First-principles data

Y2SeS2 in C2/c, Cl on S's site
functional: the study of a defect in HSE06 (with r2SCAN+rVV10's lattice and size correction)
Cl donor level below the conduction band minimum (HSE06): 0.12 eV
deepest defect transition level measured from the nearer of the VBM and CBM (HSE06): 0.12 eV